Simulation summary

Q: What does PBEsol give for the (100) surface of tetragonal CaFePN (P4/nmm) (5.4 Å film)?
A: The mean density of states in a window of roughly ±0.2 eV centred on E$_F$ is 0.452 states/eV per atom, the electron spin polarization in an energy window around E$_F$ is -29.12 % and the largest local magnetic moment (spin contribution) is 1.505 Bohr magnetons.

Task: estimate the HSE06 result for the (110) surface of tetragonal Sr-La-Ag compound SrLa$_2$Ag (P4mm) (10.6 Å film).
Answer: mean density of states in a window of roughly ±0.2 eV centred on E$_F$ 0.907 states/eV per atom

Q: What does HSE06 give for monoclinic Co-Cu-Al compound Co$_3$CuAl$_4$ (P2/m)?
A: The mean density of states in a window of roughly ±0.2 eV centred on E$_F$ is 0.279 states/eV per atom.

Q: What does PBEsol give for the (110) surface of orthorhombic Hf$_2$ZrCoCu$_2$Al$_3$ (Amm2) (7.5 Å film)?
A: The mean density of states in a window of roughly ±0.2 eV centred on E$_F$ is 0.927 states/eV per atom.

Q: What does MVS give for the (001) surface of tetragonal yttrium bismuth sulfide (Y$_5$Bi$_4$S) (I4/m) (6.1 Å film) (remark: doubtful)?
A: The mean density of states in a window of roughly ±0.2 eV centred on E$_F$ is 0.358 states/eV per atom.

Task: estimate the HISS result for a (110) film of Zr3Te (about 10 Å thick).
Answer: mean density of states in a window of roughly ±0.2 eV centred on E$_F$ 0.685 states/eV per atom

Task: estimate the PBEsol+SOC result for a thin (0001)-oriented layer of Fe-Co compound Fe$_2$Co$_3$ (about 8 Å thick ({111} on the underlying cubic axes), with Pd for the outermost Co).
Answer: mean density of states in a window of roughly ±0.2 eV centred on E$_F$ 0.859 states/eV per atom, largest local magnetic moment (spin contribution) 2.854 Bohr magnetons and largest orbital moment magnitude on any atom 0.065 Bohr magnetons

Q: What does r²SCAN+rVV10 give for orthorhombic titanium iron nitride (Ti$_3$FeN) (Cmcm)?
A: The mean density of states in a window of roughly ±0.2 eV centred on E$_F$ is 0.606 states/eV per atom.

Task: estimate the WC result for a (110) film of Zr2NbAg (about 7 Å thick, with Cd for the outermost Ag).
Answer: mean density of states in a window of roughly ±0.2 eV centred on E$_F$ 1.244 states/eV per atom

Task: estimate the GAM result for the (101) surface of tetragonal Hf-Ru-Ni compound Hf$_5$Ru$_4$Ni (P4/mmm) (12.5 Å film) (remark: doubtful: the cells may differ in a second way, such as a distortion that only some of them made, so their differences needn't come from the stated change).
Answer: mean density of states in a window of roughly ±0.2 eV centred on E$_F$ 0.665 states/eV per atom

Q: What does LDA give for the (101) surface of V6Ga2C (I4/mmm) (17.6 Å film)?
A: The mean density of states in a window of roughly ±0.2 eV centred on E$_F$ is 0.852 states/eV per atom.

Task: estimate the PBEsol result for tetragonal V-Ga compound VGa$_3$ (I4/mmm).
Answer: mean density of states in a window of roughly ±0.2 eV centred on E$_F$ 0.247 states/eV per atom, Fermi velocity averaged over the Fermi surface 2.257 10⁵ m/s, arithmetic mean of the Voigt and Reuss shear moduli 90.14 GPa, VRH Young's modulus 219.7 GPa, second-order elastic constant C$_{11}$ 244.7 GPa and second-order elastic constant C$_{12}$ 102.3 GPa